tetragonal Mg<sub>2</sub>ScNi<sub>3</sub> (P4/mmm) by vdW-DF-cx → formation energy -0.27 eV/atom
trigonal ordered HgS<sub>0.125</sub>Se<sub>0.875</sub> (P3m1) by Stillinger-Weber (force field) → lowest optical phonon at the zone centre (negative if imaginary) 17.00 cm⁻¹
Hf6N2O (P-31m) by GGA-PBEsol (remark: without LO-TO splitting) → highest zone-center phonon 505 cm-1
tetragonal Sr<sub>4</sub>Sc<sub>4</sub>In<sub>3</sub>Ga (I4mm) by PET-OMat-S (machine-learned potential) → lowest optical phonon at the zone centre (negative if imaginary) 59.95 cm⁻¹